First-principles data

* trigonal Ba6NiPt [P-31c]: r²SCAN calculated band gap with spin-orbit coupling 0.00 eV
* orthorhombic Sc2Au3Al5 [Cmc21]: r²SCAN calculated band gap with spin-orbit coupling 0.00 eV
* tetragonal La2PdPt3As4 [P-4m2]: HSE06 calculated band gap with spin-orbit coupling 0.00 eV
* orthorhombic La2Au3Sb [Pmm2]: r²SCAN calculated band gap with spin-orbit coupling 0.00 eV
* monoclinic Ta2PtS7 [C2/m]: r2SCAN+rVV10 calculated band gap with spin-orbit coupling 0.00 eV
* tetragonal Nb5Pd4Pt [P4/mmm]: r²SCAN calculated band gap with spin-orbit coupling 0.00 eV
* CrIrTe [Amm2]: r2SCAN+rVV10 calculated band gap with spin-orbit coupling 0.00 eV
* Y2Sn [Pnma]: r²SCAN calculated band gap with spin-orbit coupling 0.00 eV
* PrAu2In4 [Pnma]: r²SCAN (remark: 4f levels left out) calculated band gap with spin-orbit coupling 0.00 eV
* HgSnPo [P4/nmm]: HSE06 calculated band gap with spin-orbit coupling 0.00 eV
* Cu8TeS5 [F-43m]: HSE06 calculated band gap with spin-orbit coupling 0.00 eV
* HfTa4Nb [P-3m1]: r²SCAN calculated band gap with spin-orbit coupling 0.00 eV